Simulation summary

1. Si(100)-(2×1) with two Cl atoms per dimer, one at each end, C atom (in C11H13Hf; bonded to H, 2 C and Hf; one of 10 alike) of reacted HfCp2Me2 (split into C11H13ClHf (with Cl from the slab, with no bond to the surface) and CH3 (on Si)), coverage 0.85 per nm²: r2SCAN ΔSCF on r2SCAN+rVV10 geometries (remark: its lab check passed, but had no case like this; other products may be lower) carbon 1s ionisation energy referred to the adsorbate-free surface's vacuum level after calibration against a single measured line 289.73 eV
2. bare (110) face of RuAl, C atom (bonded to 2 H, N and C; C-N 1.43 Å, C-C 1.51 Å) of intact adsorbed SiH3(NEt2), coverage 1.00 per nm²: PBEsol ΔSCF on r2SCAN+rVV10 geometries (remark: its lab check passed, but had no case like this; at best metastable, as a reacted form is lower) C 1s core-level binding energy relative to EF (calibrated against one experimental peak) 285.37 eV
3. pristine iridium (111) substrate, C atom (bonded to 3 H and C) of intact adsorbed EtOH, coverage 0.98 per nm²: r2SCAN ΔSCF on r2SCAN+rVV10 geometries C 1s core-level binding energy relative to EF (calibrated against one experimental peak) 284.37 eV
4. pristine am-InGaZnO4 surface, C atom (in C5H5Mg; bonded to H and 2 C) of reacted MgCp2 (split into C5H5Mg (on O and Zn) and C5H5 (on In)), coverage 0.86 per nm²: HSE06 ΔSCF on r2SCAN+rVV10 geometries (remark: its lab check passed, but had no case like this; one small patch, and a learned potential made the glass; other products may be lower) carbon 1s ionisation energy referred to the adsorbate-free surface's vacuum level after calibration against a single measured line 289.97 eV
5. α-cristobalite SiO2(101) with 2.4 OSiMe3 and 2.4 OH per nm², surface C atom (bonded to 3 H, and to N of the adsorbate; 0.4 Å below the adsorbate-free surface's top heavy atom) beside reacted N2O (turned into CH3N2O (with CH3 from the slab, on Si)), coverage 0.61 per nm²: PBEsol ΔSCF on r2SCAN+rVV10 geometries (remark: its lab check passed, but had no case like this; one of several forms of this termination; other products may be lower) carbon 1s ionisation energy referred to the adsorbate-free surface's vacuum level after calibration against a single measured line 290.69 eV
6. bare α-Al2O3(0001), C atom (bonded to 2 H and 2 C) of intact adsorbed EtCOOH, coverage 0.73 per nm²: r2SCAN ΔSCF on r2SCAN+rVV10 geometries (remark: at best metastable, as a reacted form is lower) carbon 1s ionisation energy referred to the adsorbate-free surface's vacuum level after calibration against a single measured line 291.27 eV
7. hydroxylated hexagonal La2O3(0001), with 10.0 OH per nm², C atom (in C6H16HfN2; bonded to 2 H, N and C; one of 2 alike) of the adsorbed product of the step O-H* + O-Hf(NEtMe)3* → (O)2Hf(NEtMe)2* + HNEtMe (earlier: Hf(NEtMe)4 binds at O-H and loses NEtMe as HNEtMe), coverage 0.83 per nm²: PBEsol ΔSCF on r2SCAN+rVV10 geometries (remark: its lab check passed, but had no case like this; one of several forms of this termination; the surface is metastable, as it has a lower form; the product may have lower forms; a little less sure, as it converged slowly) carbon 1s ionisation energy referred to the adsorbate-free surface's vacuum level after calibration against a single measured line 289.14 eV
8. pristine copper (111) substrate, C atom (in C2H5S; bonded to 3 H and C) of the adsorbed product of the step EtSH → SEt* + H* (EtSH dissociates at a bond to H), coverage 1.14 per nm²: r2SCAN ΔSCF on r2SCAN+rVV10 geometries (remark: its lab check passed, but had no case like this; the product may have lower forms) C 1s core-level binding energy relative to EF (calibrated against one experimental peak) 284.59 eV
9. hydroxylated m-HfO2(-111) with terminal and bridging OH coverages of 2.3 and 2.3 nm⁻², C atom (bonded to 2 O and C) of intact adsorbed acetic acid, coverage 0.76 per nm²: r2SCAN ΔSCF on r2SCAN+rVV10 geometries (remark: its lab check passed, but had no case like this; at best metastable, as a reacted form is lower; less sure, as electrons probably drifted into a level that the hole pulls down) carbon 1s ionisation energy referred to the adsorbate-free surface's vacuum level after calibration against a single measured line 294.32 eV
10. bare Ge(100) slab with p(2×2) dimer buckling, C atom (bonded to H and 2 O) of intact adsorbed HCOOH, coverage 0.78 per nm²: r2SCAN ΔSCF on r2SCAN+rVV10 geometries (remark: less sure, as electrons probably drifted into a level that the hole pulls down) carbon 1s ionisation energy referred to the adsorbate-free surface's vacuum level after calibration against a single measured line 293.28 eV
11. gaseous tris(dimethylamido)indium (In(NMe2)3), C atom (bonded to 3 H and N; one of 6 alike), isolated molecule: PBEsol ΔSCF on r2SCAN+rVV10 geometries (remark: its lab check passed, but lacked some of these elements) C 1s XPS binding energy on the vacuum scale with single-line experimental calibration 290.93 eV, C 1s XPS peak shift in binding energy, referenced to C with 4 bonded H neighbours in CH4 vapour 0.09 eV
12. gaseous 2-butyne, C atom (bonded to 3 H and C; one of 2 alike), isolated molecule: RPBE ΔSCF on r2SCAN+rVV10 geometries C 1s XPS binding energy on the vacuum scale with single-line experimental calibration 291.34 eV, C 1s XPS peak shift in binding energy, referenced to C with 4 bonded H neighbours in CH4 vapour 0.50 eV
13. pristine ruthenium (0001) substrate, C atom (bonded to 2 F and C, and to Ru of the surface; C-F 1.35 to 1.48 Å, C-C 1.50 Å, C-surface Ru 2.10 Å) of intact adsorbed hexafluorobutadiene, coverage 0.99 per nm²: PBEsol ΔSCF on r2SCAN+rVV10 geometries (remark: its lab check passed, but had no case like this) C 1s core-level binding energy relative to EF (calibrated against one experimental peak) 287.25 eV
14. bare NiSi(010), in the setting Pnma, whose b is the shortest axis, C atom (in CO; bonded to O, and to Ni of the surface) of reacted Mo(CO)6 (split into C5MoO5 (on Ni and Si) and CO (on Ni)), coverage 0.89 per nm²: r2SCAN ΔSCF on r2SCAN+rVV10 geometries (remark: its lab check passed, but had no case like this; the thin slab distorts; the surface is metastable, as it has a lower form; other products may be lower) C 1s core-level binding energy relative to EF (calibrated against one experimental peak) 286.29 eV
15. gaseous triisopropoxoaluminium (Al(OiPr)3), C atom (bonded to 3 H and C; one of 6 alike), isolated molecule: PBEsol ΔSCF on r2SCAN+rVV10 geometries (remark: its lab check passed, but lacked some of these elements) C 1s XPS binding energy on the vacuum scale with single-line experimental calibration 290.29 eV, C 1s XPS peak shift in binding energy, referenced to C with 4 bonded H neighbours in CH4 vapour -0.54 eV
16. gaseous tetrakis(ethylmethylamido)titanium (Ti(NEtMe)4), C atom (bonded to 2 H, N and C; one of 4 alike), isolated molecule: PBEsol ΔSCF on r2SCAN+rVV10 geometries C 1s XPS binding energy on the vacuum scale with single-line experimental calibration 290.78 eV, C 1s XPS peak shift in binding energy, referenced to C with 4 bonded H neighbours in CH4 vapour -0.06 eV
17. gaseous triethylgallium (GaEt3), C atom (bonded to 3 H and C; one of 3 alike), isolated molecule: PBEsol ΔSCF on r2SCAN+rVV10 geometries (remark: its lab check passed, but lacked some of these elements) C 1s XPS binding energy on the vacuum scale with single-line experimental calibration 290.34 eV, C 1s XPS peak shift in binding energy, referenced to C with 4 bonded H neighbours in CH4 vapour -0.50 eV
18. gaseous thiophene, C atom (bonded to H, C and S; one of 2 alike), isolated molecule: RPBE ΔSCF on r2SCAN+rVV10 geometries C 1s XPS binding energy on the vacuum scale with single-line experimental calibration 290.63 eV, C 1s XPS peak shift in binding energy, referenced to C with 4 bonded H neighbours in CH4 vapour -0.21 eV
19. clean (001) face of TiSi2 in the C54 structure, C atom (in C3H9Si; bonded to 3 H and Si, and to Ti of the surface) of reacted SiHMe3 (split into C3H9Si (on Si and Ti) and H (on Si and Ti)), coverage 0.64 per nm²: r2SCAN ΔSCF on r2SCAN+rVV10 geometries (remark: its lab check passed, but had no case like this; the thin slab distorts; the surface is metastable, as it has a lower form; other products may be lower) C 1s core-level binding energy relative to EF (calibrated against one experimental peak) 284.62 eV
20. pristine molybdenum (110) substrate, C atom (bonded to H, N and C, and to Mo of the surface; one of 2 alike) of intact adsorbed 1,3-dimethylimidazol-2-ylidene, coverage 0.89 per nm²: r2SCAN ΔSCF on r2SCAN+rVV10 geometries (remark: its lab check passed, but had no case like this) C 1s core-level binding energy relative to EF (calibrated against one experimental peak) 285.13 eV
21. TiN(111)/orthorhombic Hf0.5Zr0.5O2/TiN(111) stack with 5.6 additional O atoms per nm², added C atom (bonded to 3 Ti at 2.08 to 2.21 Å and 2 Hf at 2.12 to 2.24 Å; 1.4 Å outside the electrode's outer plane that the polarization points towards) at interstitial C (1.4 Å outside the electrode's outer plane that the polarization points towards) in a stack: LAK ΔSCF on r2SCAN geometries (remark: atoms' shifts narrowly missed their lab check; one small model of the interface; the oxide has a head-to-head domain wall; includes a wider rearrangement of the stack; the oxide's binding energies are probably too high) C 1s core-level binding energy referenced to EF and calibrated against one experimental peak 282.09 eV
22. pristine tungsten (110) substrate, C atom (bonded to 2 H and 2 C; one of 2 alike) of intact adsorbed 3-hexyne, coverage 0.88 per nm²: r2SCAN ΔSCF on r2SCAN+rVV10 geometries (remark: its lab check passed, but had no case like this) C 1s core-level binding energy relative to EF (calibrated against one experimental peak) 284.87 eV
23. bare TiN(100), C atom (bonded to O and W; one of 5 alike) of intact adsorbed W(CO)6, coverage 0.86 per nm²: RPBE ΔSCF on r2SCAN+rVV10 geometries (remark: its lab check passed, but had no case like this; a charge-transfer final state, so the main line may lie higher) C 1s core-level binding energy relative to EF (calibrated against one experimental peak) 286.29 eV
24. clean CoSi2(111) with the surface stacking sequence Si/Co/Si, C atom (in C5MoO5; bonded to O and Mo; one of 5 alike) of reacted Mo(CO)6 (split into C5MoO5 (on Co and Si) and CO (on Co)), coverage 0.91 per nm²: PBEsol ΔSCF on r2SCAN+rVV10 geometries (remark: its lab check passed, but had no case like this; other products may be lower) C 1s core-level binding energy relative to EF (calibrated against one experimental peak) 286.09 eV
25. bare β-Si3N4(0001), C atom (bonded to 3 H and In; one of 2 alike) of intact adsorbed InMe3, coverage 0.67 per nm²: r2SCAN ΔSCF on r2SCAN+rVV10 geometries (remark: its lab check passed, but had no case like this; the surface is metastable, as it has a lower form; partly dissociated, with a bond stretched by over 18%; at best metastable, as a reacted form is lower) carbon 1s ionisation energy referred to the adsorbate-free surface's vacuum level after calibration against a single measured line 289.41 eV
26. gaseous butylphosphonic acid (BuPO3H2), C atom (bonded to 3 H and C), isolated molecule: r2SCAN ΔSCF on r2SCAN+rVV10 geometries C 1s XPS binding energy on the vacuum scale with single-line experimental calibration 290.63 eV, C 1s XPS peak shift in binding energy, referenced to C with 4 bonded H neighbours in CH4 vapour -0.22 eV, initial-state contribution to the C 1s core-level shift relative to C bonded to 4 H in gas-phase CH4 0.35 eV, final-state term of ΔBE(C 1s) vs. gas-phase CH4 (reference C bonded to 4 H) -0.57 eV
27. gaseous benzaldehyde, C atom (bonded to 3 C), isolated molecule: PBEsol ΔSCF on r2SCAN+rVV10 geometries C 1s XPS binding energy on the vacuum scale with single-line experimental calibration 290.89 eV, C 1s XPS peak shift in binding energy, referenced to C with 4 bonded H neighbours in CH4 vapour 0.05 eV
28. gaseous 1-methylcyclopentadiene (MeCpH), C atom (bonded to 3 H and C), isolated molecule: HSE06 ΔSCF on r2SCAN+rVV10 geometries C 1s XPS binding energy on the vacuum scale with single-line experimental calibration 290.73 eV, C 1s XPS peak shift in binding energy, referenced to C with 4 bonded H neighbours in CH4 vapour -0.12 eV